Relaxed structures from a DFT study of Si on C's site near the interface of nitrided SiO2 on 4H-SiC(11-20)

They can include metastable forms and reference structures, such as a clean host or a free molecule. Learned potentials proposed many of the starting structures, and made any amorphous part.

A periodic cell (C67H4N12O60Si108, charge +2), relaxed in r2SCAN:
251
Lattice="10.6618 0 0 0 10.0772 0 0.2082 1.0451 27.3764" pbc="T T T"
Si 2.65 0.182 0.539
C 2.748 2.139 0.515
Si 0.977 2.89 0.597
Si 9.992 5.396 0.632
Si 8.04 0.403 0.686
Si 6.293 2.854 0.734
Si 4.621 5.293 0.66
Si 6.224 7.825 0.661
Si 0.959 7.854 0.736
C 6.323 9.696 0.668
N 6.243 4.61 0.844
N 0.912 4.651 0.831
N 1.026 9.614 0.829
N 7.874 2.153 0.886
N 4.65 7.037 0.866
N 10.039 7.144 0.88
Si 0.088 0.246 2.132
C 0.062 2.135 2.106
Si 3.604 2.737 2.147
Si 8.934 2.779 2.139
C 3.61 4.645 2.113
C 8.982 4.669 2.078
Si 7.226 5.292 2.117
C 7.23 7.177 2.115
Si 3.666 7.778 2.141
Si 9 7.81 2.141
C 3.637 9.663 2.079
C 8.98 9.708 2.134
Si 5.396 0.268 2.158
C 5.369 2.153 2.212
Si 1.851 5.293 2.164
C 1.895 7.168 2.206
Si 4.661 5.379 3.505
Si 2.718 0.17 3.646
Si 8.094 0.26 3.706
C 2.684 2.049 3.653
C 8.086 2.161 3.728
Si 0.923 2.733 3.701
Si 6.291 2.764 3.723
C 0.944 4.642 3.723
C 6.38 4.667 3.684
Si 9.796 5.292 3.694
C 4.553 7.241 3.707
C 9.831 7.184 3.734
Si 0.95 7.811 3.715
Si 6.337 7.828 3.686
C 0.934 9.684 3.721
C 6.315 9.7 3.695
Si 5.433 0.201 5.248
Si 3.584 2.442 5.248
Si 3.628 4.603 5.239
Si 0.063 0.24 5.271
C 0.054 2.139 5.266
C 5.428 2.083 5.265
Si 8.937 2.766 5.277
C 8.94 4.66 5.269
Si 7.168 5.308 5.258
Si 1.548 5.385 5.335
C 1.805 7.222 5.295
C 7.172 7.194 5.263
Si 3.631 7.794 5.263
Si 8.953 7.812 5.274
C 3.618 9.682 5.253
C 8.949 9.698 5.268
C 2.689 2.077 6.849
C 8.046 2.151 6.823
Si 0.92 2.744 6.824
Si 6.259 2.746 6.821
C 6.274 4.652 6.81
Si 9.766 5.292 6.85
C 9.817 7.18 6.828
Si 0.923 7.827 6.849
Si 6.307 7.833 6.815
C 0.926 9.694 6.834
C 6.287 9.698 6.815
Si 2.703 10.279 6.839
Si 8.064 10.332 6.816
C 0.873 4.648 6.877
C 4.514 7.243 6.872
Si 4.588 5.422 7.087
C 5.371 2.146 8.354
C 10.698 2.143 8.368
Si 3.593 2.746 8.38
Si 8.917 2.757 8.384
C 8.906 4.648 8.379
C 3.577 4.651 8.421
Si 1.793 5.304 8.404
Si 7.157 5.302 8.409
C 1.825 7.191 8.367
C 7.159 7.183 8.359
Si 3.594 7.839 8.409
Si 8.94 7.814 8.373
C 3.601 9.702 8.383
C 8.932 9.699 8.364
Si 5.383 10.327 8.359
Si 10.707 10.329 8.391
C 2.696 2.149 9.925
C 8.027 2.144 9.919
Si 0.913 2.762 9.925
Si 6.25 2.766 9.909
C 0.913 4.654 9.92
C 6.248 4.66 9.912
Si 9.8 5.289 9.936
C 4.494 7.186 9.927
C 9.822 7.181 9.901
Si 0.938 7.811 9.919
Si 6.272 7.818 9.907
C 0.932 9.697 9.934
C 6.264 9.7 9.887
Si 2.706 10.332 9.936
Si 8.044 10.327 9.917
Si 4.482 5.299 9.978
C 5.364 2.158 11.431
C 1.831 7.185 11.431
C 7.16 7.192 11.427
Si 8.949 7.813 11.449
Si 5.383 10.333 11.433
C 10.688 2.139 11.454
Si 3.573 2.768 11.486
Si 8.902 2.752 11.486
C 8.903 4.649 11.463
C 3.589 4.662 11.472
Si 1.805 5.281 11.468
Si 7.134 5.299 11.471
Si 3.609 7.815 11.482
C 3.595 9.709 11.471
C 8.924 9.702 11.452
Si 10.702 10.319 11.499
Si 0.872 2.73 13.037
Si 6.235 2.779 13
C 0.909 4.635 12.998
C 6.246 4.67 13.03
Si 4.466 5.305 13.042
Si 9.823 5.294 12.99
C 4.533 7.185 13.03
C 9.868 7.18 12.972
Si 0.975 7.801 12.999
Si 6.299 7.81 12.999
C 6.276 9.702 12.962
Si 2.688 10.347 13.033
Si 8.053 10.308 13.033
C 8.002 2.136 13.053
C 2.648 2.154 13.056
C 0.933 9.688 13.088
N 10.554 2.012 14.337
N 5.206 2.15 14.263
N 3.469 4.633 14.331
N 1.997 7.116 14.252
N 7.305 7.146 14.284
Si 1.859 5.383 14.443
N 8.994 9.588 14.357
Si 5.335 10.464 14.397
Si 3.627 2.877 14.5
Si 7.223 5.387 14.493
Si 3.571 7.833 14.508
Si 8.916 7.829 14.463
C 3.634 9.698 14.503
Si 8.972 2.774 14.564
C 8.977 4.677 14.563
Si 10.584 10.336 14.588
H 3.127 10.052 15.411
O 6.353 10.124 15.586
O 0.894 5.162 15.748
H 8.384 2.272 15.822
O 6.429 4.924 15.813
O 9.625 7.117 15.761
Si 9.955 5.506 15.948
O 4.183 7.307 15.906
O 3.133 2.517 16.015
O 0.441 9.882 16.078
O 4.141 4.676 17.135
Si 6.393 10.013 17.175
Si 5.723 5.043 17.252
Si 3.324 3.317 17.443
O 9.504 5.044 17.423
Si 4.632 7.59 17.439
O 5.126 9.117 17.607
O 7.772 9.326 17.587
Si 0.527 9.966 17.722
O 6.401 1.411 17.778
O 5.835 6.562 17.772
O 0.363 1.444 18.094
O 1.88 3.574 18.083
O 6.401 3.992 18.26
O 1.959 9.446 18.261
O 4.214 2.501 18.529
O 3.406 7.329 18.45
O 10.08 9.127 18.564
Si 5.825 2.558 18.733
Si 0.92 2.646 19.003
Si 9.854 5.008 19.006
Si 8.527 9.268 19.012
O 0.416 6.035 19.306
Si 2.739 8.507 19.335
O 10.303 3.521 19.45
O 7.887 8.008 19.792
O 8.602 5.474 19.926
O 8.271 10.579 19.937
O 3.953 9.296 20.048
O 1.802 2.108 20.241
O 6.311 2.319 20.236
O 1.776 7.91 20.49
Si 0.658 6.781 20.73
Si 8.43 6.857 20.775
Si 7.214 1.188 20.964
O 9.9 7.389 21.235
Si 4.569 9.763 21.461
O 6.154 10.128 21.453
Si 2.349 1.8 21.711
O 3.748 1.021 21.826
O 1.053 5.697 21.877
O 7.465 6.628 22.042
O 8.068 1.938 22.126
O 1.178 0.936 22.442
O 4.306 8.567 22.522
O 2.628 3.146 22.577
O 9.706 4.092 22.629
O 7.022 4.205 22.935
Si 8.346 3.263 23.021
Si 0.204 5.135 23.137
Si 6.849 5.779 23.286
O 5.314 6.288 23.562
Si 4.957 7.868 23.814
O 10.2 6.345 23.952
O 6.409 8.527 24.03
Si 1.03 10.819 24.033
Si 2.321 3.364 24.144
O 1.228 4.532 24.232
O 10.146 10.692 24.419
O 1.914 9.562 24.504
O 8.608 2.784 24.561
O 7.699 5.973 24.669
O 1.657 2.035 24.789
O 3.628 3.696 25.032
O 8.912 8.251 25.023
O 7.575 10.518 25.021
Si 9.114 6.649 25.076
O 4.041 8.216 25.126
Si 8.916 1.325 25.164
Si 7.456 8.925 25.156
Si 2.875 9.165 25.727
Si 4.074 3.981 26.541
O 9.564 6.125 26.555
O 6.938 8.384 26.594
O 3.412 10.492 26.579
O 4.156 5.617 26.741
O 9.206 1.316 26.76
O 5.62 3.462 26.797
H 0.42 3.626 26.754
O 1.933 8.365 26.788
H 5.998 11.086 27.149

A periodic cell (C67H4N12O60Si108, charge +2), relaxed in r2SCAN:
251
Lattice="10.6618 0 0 0 10.0772 0 0.2082 1.0451 27.3764" pbc="T T T"
Si 2.646 0.178 0.547
C 2.743 2.136 0.529
Si 0.972 2.889 0.603
Si 9.988 5.394 0.632
Si 8.034 0.402 0.687
Si 6.286 2.851 0.739
Si 4.617 5.295 0.689
Si 6.218 7.825 0.665
Si 0.954 7.852 0.74
C 6.317 9.696 0.67
N 0.91 4.651 0.835
N 1.022 9.612 0.831
N 7.867 2.152 0.887
N 6.232 4.608 0.856
N 4.642 7.035 0.878
N 10.034 7.142 0.881
Si 0.083 0.247 2.134
C 0.057 2.134 2.107
Si 8.929 2.779 2.139
C 8.97 4.668 2.072
Si 7.226 5.293 2.119
C 7.224 7.177 2.118
Si 8.996 7.81 2.144
C 3.633 9.659 2.087
C 8.975 9.708 2.133
Si 5.392 0.265 2.163
C 5.365 2.151 2.218
Si 3.6 2.729 2.162
C 3.6 4.64 2.165
Si 1.834 5.293 2.181
C 1.887 7.167 2.212
Si 3.656 7.774 2.152
Si 4.685 5.387 3.531
Si 2.711 0.169 3.653
Si 8.092 0.259 3.707
C 2.679 2.049 3.66
C 8.085 2.16 3.728
Si 0.916 2.739 3.702
Si 6.293 2.758 3.727
C 0.908 4.644 3.716
C 6.38 4.665 3.692
Si 9.79 5.289 3.689
C 4.553 7.239 3.718
C 9.823 7.185 3.732
Si 0.94 7.814 3.723
Si 6.338 7.829 3.692
C 0.927 9.687 3.72
C 6.314 9.699 3.697
Si 3.598 2.438 5.249
Si 3.588 4.598 5.245
Si 5.434 10.276 5.25
Si 0.06 0.243 5.271
C 0.052 2.14 5.266
C 5.432 2.075 5.267
Si 8.938 2.767 5.276
C 8.938 4.659 5.268
Si 7.181 5.308 5.262
Si 1.554 5.382 5.325
C 1.796 7.232 5.292
C 7.173 7.194 5.263
Si 3.616 7.794 5.267
Si 8.953 7.812 5.273
C 3.617 9.681 5.254
C 8.948 9.699 5.267
C 2.689 2.076 6.847
C 8.05 2.149 6.823
Si 0.92 2.75 6.819
Si 6.266 2.742 6.819
C 6.291 4.651 6.814
Si 9.769 5.29 6.848
C 9.815 7.181 6.825
Si 0.919 7.828 6.839
Si 6.312 7.834 6.812
C 0.923 9.695 6.833
C 6.289 9.696 6.815
Si 2.7 10.278 6.836
Si 8.066 10.332 6.814
C 0.859 4.65 6.874
C 4.52 7.238 6.866
Si 4.631 5.425 7.075
C 5.375 2.143 8.35
C 10.701 2.143 8.365
Si 3.597 2.739 8.37
Si 8.922 2.758 8.38
C 3.577 4.646 8.381
C 8.909 4.648 8.38
Si 1.791 5.304 8.385
Si 7.171 5.3 8.408
C 1.825 7.191 8.358
C 7.162 7.181 8.355
Si 3.591 7.835 8.401
Si 8.942 7.814 8.368
C 3.603 9.699 8.377
C 8.934 9.698 8.362
Si 5.385 10.324 8.355
Si 10.708 10.33 8.387
C 2.7 2.147 9.917
C 8.03 2.143 9.916
Si 0.917 2.762 9.917
Si 6.254 2.763 9.903
C 0.92 4.653 9.911
C 6.251 4.658 9.904
Si 9.806 5.288 9.929
C 4.496 7.185 9.918
C 9.826 7.18 9.896
Si 0.94 7.81 9.911
Si 6.276 7.818 9.901
C 0.934 9.696 9.929
C 6.266 9.699 9.884
Si 2.708 10.329 9.93
Si 8.047 10.326 9.913
Si 4.493 5.302 9.963
C 10.692 2.139 11.448
C 5.368 2.156 11.426
C 1.833 7.185 11.424
C 7.163 7.191 11.421
Si 8.953 7.812 11.443
C 8.927 9.701 11.448
Si 5.386 10.331 11.428
Si 3.578 2.764 11.476
Si 8.906 2.751 11.48
C 8.908 4.648 11.457
C 3.591 4.659 11.452
Si 1.807 5.282 11.457
Si 7.14 5.298 11.465
Si 3.611 7.814 11.474
C 3.598 9.707 11.465
Si 10.705 10.318 11.494
C 8.007 2.134 13.048
C 2.653 2.153 13.047
Si 0.875 2.729 13.029
Si 6.239 2.777 12.995
C 0.913 4.634 12.989
C 6.25 4.668 13.022
Si 4.473 5.306 13.03
Si 9.826 5.293 12.983
C 4.537 7.184 13.022
C 9.872 7.179 12.966
Si 0.977 7.801 12.991
Si 6.304 7.809 12.992
C 6.279 9.701 12.957
Si 2.691 10.345 13.027
Si 8.057 10.307 13.028
C 0.936 9.687 13.084
N 2 7.115 14.244
N 10.559 2.012 14.331
N 5.21 2.148 14.258
N 3.472 4.631 14.313
N 7.309 7.145 14.278
Si 1.861 5.383 14.433
N 8.998 9.587 14.353
Si 5.338 10.462 14.392
Si 3.631 2.874 14.491
Si 7.226 5.387 14.487
Si 3.574 7.832 14.501
Si 8.92 7.828 14.457
C 3.638 9.696 14.496
Si 8.976 2.773 14.559
C 8.981 4.676 14.557
Si 10.587 10.335 14.584
H 3.13 10.05 15.405
O 6.355 10.121 15.581
O 0.899 5.16 15.739
H 8.39 2.271 15.817
O 6.432 4.924 15.807
O 9.63 7.116 15.755
Si 9.959 5.505 15.942
O 4.183 7.306 15.9
O 3.131 2.519 16.005
O 0.442 9.885 16.077
O 4.141 4.675 17.123
Si 5.723 5.041 17.244
Si 6.393 10.011 17.171
Si 3.322 3.316 17.434
O 9.508 5.044 17.416
Si 4.631 7.589 17.434
O 5.125 9.116 17.602
O 7.771 9.324 17.584
Si 0.528 9.966 17.721
O 6.401 1.409 17.772
O 5.834 6.56 17.766
O 0.367 1.443 18.098
O 1.88 3.573 18.078
O 6.399 3.99 18.253
O 1.959 9.444 18.259
O 3.406 7.327 18.446
O 4.212 2.499 18.519
O 10.079 9.128 18.562
Si 5.823 2.556 18.726
Si 0.922 2.648 19.003
Si 9.854 5.009 19.001
Si 8.526 9.268 19.009
O 0.416 6.036 19.302
Si 2.739 8.504 19.333
O 10.303 3.523 19.446
O 7.885 8.009 19.791
O 8.6 5.475 19.919
O 8.268 10.579 19.934
O 3.953 9.293 20.047
O 1.802 2.119 20.246
O 6.306 2.317 20.23
O 1.776 7.908 20.488
Si 0.656 6.78 20.727
Si 8.428 6.856 20.771
Si 7.211 1.188 20.96
O 9.898 7.389 21.231
Si 4.567 9.763 21.459
O 6.152 10.127 21.451
Si 2.35 1.807 21.716
O 3.748 1.023 21.822
O 1.049 5.695 21.874
O 7.463 6.625 22.039
O 8.062 1.94 22.122
O 1.18 0.944 22.446
O 4.303 8.571 22.524
O 2.636 3.148 22.586
O 9.697 4.096 22.626
O 7.014 4.205 22.935
Si 8.339 3.264 23.02
Si 0.196 5.137 23.134
Si 6.845 5.78 23.284
O 5.311 6.29 23.563
Si 4.954 7.87 23.816
O 10.195 6.351 23.947
O 6.406 8.528 24.031
Si 1.03 10.823 24.038
Si 2.316 3.37 24.151
O 1.215 4.531 24.23
O 10.145 10.695 24.421
O 1.913 9.566 24.508
O 8.603 2.783 24.558
O 7.697 5.974 24.667
O 1.658 2.038 24.796
O 3.614 3.717 25.047
O 8.907 8.251 25.031
O 7.572 10.518 25.024
Si 9.112 6.65 25.076
O 4.037 8.216 25.128
Si 8.913 1.326 25.165
Si 7.451 8.925 25.161
Si 2.872 9.165 25.732
Si 4.06 3.981 26.56
O 9.565 6.123 26.552
O 6.925 8.384 26.596
O 3.411 10.49 26.586
O 9.201 1.319 26.761
O 5.611 3.47 26.801
H 0.424 3.627 26.754
O 4.124 5.616 26.789
O 1.929 8.365 26.791
H 5.99 11.085 27.152

A periodic cell (C67H4N12O60Si108, charge +3, net moment 1 μB), relaxed in r2SCAN:
251
Lattice="10.6618 0 0 0 10.0772 0 0.2082 1.0451 27.3764" pbc="T T T"
Si 2.626 0.174 0.531
C 2.721 2.132 0.516
Si 0.945 2.881 0.584
Si 9.953 5.395 0.619
Si 8.019 0.399 0.676
Si 6.267 2.845 0.732
Si 4.594 5.297 0.659
Si 6.201 7.827 0.656
Si 0.93 7.851 0.721
C 6.3 9.695 0.666
N 0.872 4.646 0.821
N 1.002 9.61 0.824
N 7.847 2.15 0.884
N 6.204 4.606 0.855
N 4.625 7.033 0.874
N 10.011 7.14 0.876
Si 0.065 0.244 2.124
C 0.036 2.132 2.1
Si 3.579 2.721 2.145
Si 8.907 2.774 2.134
C 3.572 4.636 2.143
C 8.937 4.665 2.077
Si 1.805 5.293 2.149
Si 7.191 5.299 2.11
C 7.203 7.177 2.118
Si 3.632 7.778 2.137
Si 8.978 7.81 2.137
C 3.616 9.659 2.079
C 8.957 9.706 2.13
Si 5.376 0.262 2.157
C 5.345 2.148 2.215
C 1.867 7.165 2.196
Si 4.634 5.397 3.476
Si 2.7 0.166 3.645
Si 8.079 0.257 3.704
C 2.664 2.045 3.652
C 8.067 2.16 3.728
Si 0.9 2.73 3.688
Si 6.271 2.751 3.724
C 0.893 4.641 3.697
C 6.324 4.661 3.717
Si 9.767 5.291 3.677
C 4.53 7.234 3.711
C 9.813 7.184 3.727
Si 0.929 7.815 3.705
Si 6.325 7.826 3.694
C 0.917 9.685 3.715
C 6.297 9.698 3.697
Si 3.578 2.429 5.232
Si 0.056 0.24 5.265
Si 5.426 0.2 5.253
C 0.046 2.139 5.262
C 5.42 2.086 5.271
Si 8.93 2.765 5.273
Si 3.61 4.596 5.28
C 8.933 4.661 5.261
Si 7.165 5.309 5.274
Si 1.524 5.388 5.269
C 1.796 7.22 5.278
C 7.166 7.195 5.264
Si 3.621 7.795 5.277
Si 8.946 7.814 5.27
C 3.61 9.682 5.25
C 8.942 9.699 5.264
C 2.693 2.083 6.848
C 8.051 2.152 6.824
Si 0.923 2.744 6.812
Si 6.268 2.755 6.824
C 6.317 4.657 6.84
Si 9.776 5.294 6.832
C 9.82 7.181 6.821
Si 0.926 7.824 6.843
Si 6.309 7.837 6.82
C 0.928 9.693 6.828
C 6.29 9.703 6.816
Si 2.706 10.278 6.837
Si 8.066 10.335 6.813
C 0.903 4.648 6.853
C 4.523 7.249 6.868
Si 4.625 5.415 7.059
C 5.381 2.149 8.355
C 10.712 2.144 8.365
Si 3.606 2.754 8.376
Si 8.931 2.761 8.378
C 3.598 4.656 8.417
C 8.943 4.65 8.381
Si 1.816 5.305 8.387
Si 7.185 5.3 8.401
C 1.837 7.193 8.36
C 7.172 7.186 8.358
Si 3.61 7.838 8.405
Si 8.948 7.817 8.371
C 3.608 9.705 8.382
C 8.942 9.701 8.36
Si 5.392 10.331 8.357
Si 10.716 10.33 8.386
C 8.042 2.147 9.918
C 2.712 2.152 9.924
Si 0.928 2.767 9.919
Si 6.263 2.772 9.906
C 0.94 4.657 9.913
C 6.274 4.664 9.913
Si 9.824 5.289 9.93
C 4.508 7.189 9.927
C 9.838 7.183 9.897
Si 0.954 7.814 9.916
Si 6.29 7.82 9.905
C 0.944 9.7 9.932
C 6.276 9.702 9.886
Si 2.721 10.336 9.933
Si 8.056 10.332 9.912
Si 4.501 5.3 9.967
C 5.381 2.161 11.431
C 1.849 7.186 11.429
C 7.179 7.192 11.427
Si 8.967 7.816 11.449
C 8.943 9.703 11.447
Si 5.4 10.338 11.432
C 10.706 2.144 11.454
Si 3.589 2.774 11.485
Si 8.917 2.757 11.483
C 3.614 4.665 11.47
C 8.927 4.652 11.463
Si 1.826 5.282 11.462
Si 7.151 5.298 11.468
Si 3.632 7.818 11.484
C 3.608 9.711 11.473
Si 10.721 10.326 11.498
Si 0.889 2.734 13.038
Si 6.249 2.783 13.001
C 0.934 4.639 12.998
C 6.268 4.672 13.03
Si 4.484 5.307 13.041
Si 9.838 5.291 12.992
C 4.553 7.186 13.033
C 9.89 7.182 12.968
Si 0.998 7.809 13.006
Si 6.322 7.814 13.001
C 6.293 9.703 12.958
Si 8.067 10.315 13.031
Si 2.71 10.355 13.036
C 8.022 2.138 13.053
C 2.669 2.159 13.055
C 0.949 9.691 13.088
N 2.023 7.119 14.248
N 10.573 2.015 14.337
N 5.224 2.151 14.263
N 3.488 4.636 14.328
N 7.331 7.146 14.283
N 9.021 9.585 14.344
Si 1.881 5.386 14.449
Si 5.357 10.468 14.403
Si 3.645 2.881 14.509
Si 7.24 5.384 14.5
Si 3.597 7.839 14.519
Si 8.936 7.825 14.479
C 3.654 9.703 14.505
Si 8.99 2.777 14.57
C 8.999 4.678 14.566
Si 10.612 10.345 14.6
H 3.158 10.056 15.421
O 6.381 10.113 15.579
O 0.916 5.168 15.749
H 8.401 2.264 15.823
O 6.445 4.928 15.816
O 9.652 7.117 15.765
O 4.202 7.312 15.913
O 3.144 2.52 16.015
Si 9.976 5.503 15.96
O 0.453 9.878 16.081
O 4.153 4.676 17.128
Si 6.413 10.017 17.177
Si 5.735 5.043 17.26
Si 3.333 3.319 17.449
O 9.515 5.038 17.424
Si 4.649 7.594 17.453
O 5.144 9.122 17.605
O 7.794 9.334 17.581
Si 0.538 9.965 17.733
O 6.411 1.422 17.755
O 5.851 6.563 17.774
O 0.373 1.445 18.084
O 1.887 3.575 18.08
O 6.412 3.992 18.263
O 1.971 9.441 18.257
O 4.224 2.5 18.527
O 3.42 7.33 18.456
O 10.091 9.124 18.569
Si 5.836 2.555 18.732
Si 0.928 2.644 19.003
Si 9.859 5.003 19.015
Si 8.537 9.262 19.016
O 0.418 6.034 19.308
Si 2.745 8.505 19.342
O 10.309 3.515 19.449
O 7.886 7.998 19.776
O 8.601 5.466 19.925
O 8.273 10.569 19.942
O 3.955 9.303 20.048
O 1.81 2.099 20.233
O 6.317 2.305 20.231
O 1.775 7.91 20.49
Si 0.654 6.782 20.733
Si 8.424 6.852 20.77
Si 7.216 1.177 20.97
O 9.892 7.389 21.231
Si 4.566 9.765 21.466
O 6.152 10.121 21.46
Si 2.345 1.798 21.711
O 3.747 1.023 21.834
O 1.045 5.7 21.881
O 7.452 6.626 22.032
O 8.066 1.931 22.129
O 1.169 0.936 22.435
O 4.289 8.568 22.522
O 2.614 3.148 22.573
O 9.692 4.095 22.629
O 7.007 4.199 22.925
Si 8.333 3.263 23.019
Si 0.19 5.136 23.137
Si 6.83 5.774 23.271
O 5.296 6.283 23.553
Si 4.938 7.862 23.809
O 10.186 6.347 23.953
O 6.387 8.524 24.032
Si 1.013 10.817 24.025
Si 2.301 3.363 24.138
O 1.208 4.529 24.235
O 10.13 10.691 24.415
O 1.894 9.558 24.498
O 8.59 2.784 24.561
O 7.676 5.97 24.658
O 1.645 2.03 24.787
O 3.605 3.701 25.032
O 8.891 8.248 25.03
O 7.557 10.516 25.03
Si 9.089 6.646 25.065
O 4.021 8.203 25.126
Si 8.899 1.324 25.157
Si 7.436 8.922 25.155
Si 2.854 9.155 25.716
Si 4.042 3.974 26.541
O 9.522 6.116 26.551
O 6.912 8.377 26.596
O 3.393 10.479 26.581
H 0.394 3.614 26.74
O 9.19 1.317 26.758
O 5.592 3.466 26.798
O 4.104 5.61 26.77
O 1.909 8.358 26.782
H 5.974 11.083 27.146
